First-principles data

## C6H8B2O4 [No. 2], (010) plane strained biaxially by +2.4%, remaining dimensions unchanged
mTASK results
CBM effective mass: 2.22 m_e

## Ga2SSe2 [No. 12], cell parameters taken from Sc2SSe2
r2SCAN results
CBM effective mass: 0.45 m_e

## Mg2CdHgSe4 [No. 121]
HSE06 results
CBM effective mass: 0.15 m_e

## Cs3VTe4 [No. 217]
PBEsol results
CBM effective mass: 0.97 m_e

## C5H5NO [No. 92], at a pressure of 2 GPa
MS1 results
remark: doubtful
CBM effective mass: 3.11 m_e

## Zr2Pt2GaBi [No. 122], (110) in-plane biaxial strain of -1%
r2SCAN results
CBM effective mass: 0.84 m_e

## CH3F2NOS [No. 2], at a pressure of 0.5 GPa
r2SCAN+D4 results
CBM effective mass: 1.07 m_e

## CaSiF6 [R-3]
r2SCAN results
remark: doubtful: it relaxed to a cell whose proportions differ from the given one's by over 8%
CBM effective mass: 0.58 m_e

## Ga2BP2As [No. 119]
MS2 results
CBM effective mass: 0.36 m_e

## CsMnSb [No. 129]
HSE06 results
CBM effective mass: 0.43 m_e

## GaSCl [No. 38]
r2SCAN+D3(BJ) results
CBM effective mass: 0.32 m_e

## CsCdBiBr6 [No. 149]
PBEsol results
remark: doubtful
CBM effective mass: 0.90 m_e

## SiO2 [No. 19], (001) plane strained biaxially by +1%, remaining dimensions unchanged
r2SCAN results
CBM effective mass: 0.55 m_e
experimental value: SiO2 (amorphous): electron mass 0.5 m_e (film, tunnelling effective mass, thermally grown thin oxide, Fowler-Nordheim tunnelling)

## YCoZn4 [No. 216]
WC results
CBM effective mass: 0.90 m_e

## Ag3AuHg2O8 [No. 2], under uniaxial strain of +2% in the [100] direction
PBEsol results
CBM effective mass: 1.35 m_e

## Ca2LaBiO6 [R-3]
PBEsol results
remark: doubtful
CBM effective mass: 0.65 m_e

## Y2SeH4 [R-3m]
vdW-DF-C09 results
CBM effective mass: 0.52 m_e

## C9H5N [No. 2], (001) in-plane biaxial strain of +1.5%
HLE16 results
remark: doubtful
CBM effective mass: 3.53 m_e

## RbKPb2P2 [No. 156], cell parameters taken from RbKPb2As2
r2SCAN+SOC results
CBM effective mass: 0.55 m_e

## C2Cl2FNS [P212121], +3.6% biaxial strain in the (001) plane
r2SCAN+D3(BJ) results
CBM effective mass: 2.83 m_e

## C6H16Al2Cl4N2 [No. 2], at a pressure of 0.5 GPa
GLLB-SC results
CBM effective mass: 1.00 m_e

## S2As2O9 [No. 14], at a pressure of 2 GPa
HSE12 results
remark: doubtful: the result may have an error that comes from the set-up or the analysis
CBM effective mass: 1.56 m_e

## BaS6 [No. 15]
SOGGA results
CBM effective mass: 1.01 m_e

## FeN3O3Br [No. 186], at a pressure of 1 GPa
r2SCAN+D3(BJ) results
remark: doubtful
CBM effective mass: 5.47 m_e

## C4H9NO2Se [No. 2], [010] axis strained by +1%, remaining dimensions unchanged
HSE06+D3(BJ) results
CBM effective mass: 1.95 m_e

## Hf2SiGeO8 [No. 119]
PBEsol+U results
CBM effective mass: 0.55 m_e

## Hg2Cd3S4Se [No. 119]
PBEsol results
remark: doubtful: the gap is so narrow that the bands may be inverted
CBM effective mass: 0.03 m_e

## SiC [No. 156], (11-20) in-plane biaxial strain of +2%
LDA results
CBM effective mass: 0.35 m_e
experimental value: unstrained SiC (phase not stated): electron mass 0.6 m_e (mean value)

## C4H5N3O2 [No. 1], [010] axis strained by +2%, remaining dimensions unchanged
SOGGA results
remark: doubtful
CBM effective mass: 3.06 m_e

## Cu2AlBSe4 [I-4]
PBEsol results
CBM effective mass: 0.13 m_e

## C8H12O4 [No. 2]
r2SCAN+D3(BJ)-ATM results
remark: doubtful
CBM effective mass: 4.55 m_e

## Ba2YInAg2S2Se4 [No. 12], under uniaxial strain of +1.5% in the [100] direction
PBEsol results
CBM effective mass: 0.19 m_e